GaN, nitrogen antisite on the gallium site (NGa), charge +3, spin 1/2, about Cs symmetry, nucleus: Ga with 4 N at 1.92 to 1.95 Å, 1.92 Å from the atom with the most spin, mean of 2 alike by HSE06 (remark: the isotropic part lacks core polarization) -> gallium-69 contact hyperfine constant -110 MHz, ⁶⁹Ga anisotropic hyperfine parameter b (A∥ = a + 2b) -1.01 MHz
beta-Ga2O3 in C2/m, Ni on Ga's site, charge -1, spin 1, on the Ga site with 6 O at a mean 2.00 Å, about Cs symmetry, nucleus: Ga with 6 O at 1.90 to 2.12 Å, 3.02 Å from the atom with the most spin, mean of 2 alike by HSE06 (remark: the isotropic part lacks core polarization) -> gallium-69 contact hyperfine constant -6.30 MHz, ⁶⁹Ga anisotropic hyperfine parameter b (A∥ = a + 2b) 0.51 MHz
ZnGaInO4 in P2/m, silicon replacing gallium neighboring an indium monovacancy (SiGa–VIn), Ga and Zn ordered in rows, charge -1, spin 1/2, on the In site with 6 O at a mean 2.19 Å, about C1 symmetry, nucleus: Ga with 5 O at 1.87 to 2.15 Å, 4.79 Å from the atom with the most spin by HSE06 (remark: the isotropic part lacks core polarization) -> gallium-69 contact hyperfine constant -3.65 MHz, ⁶⁹Ga anisotropic hyperfine parameter b (A∥ = a + 2b) 0.23 MHz
GaAs, gallium monovacancy (VGa), charge -2, spin 1/2, about C3v symmetry, nucleus: Ga with 4 As at 2.45 to 2.46 Å, 6.21 Å from the atom with the most spin, mean of 3 alike by DD-PBE0 on HSE06 geometries (remark: sensitive to the k-mesh; the isotropic part lacks core polarization) -> gallium-69 contact hyperfine constant 3.78 MHz, ⁶⁹Ga anisotropic hyperfine parameter b (A∥ = a + 2b) 2.60 MHz
GaP, gallium monovacancy neighboring a phosphorus monovacancy (VGa–VP), charge +2, spin 1, about Cs symmetry, nucleus: Ga with 4 P at 2.35 to 2.37 Å, 4.43 Å from the atom with the most spin, mean of 2 alike by DD-PBE0 on HSE06 geometries (remark: the isotropic part lacks core polarization) -> gallium-69 contact hyperfine constant -17.6 MHz, ⁶⁹Ga anisotropic hyperfine parameter b (A∥ = a + 2b) 0.92 MHz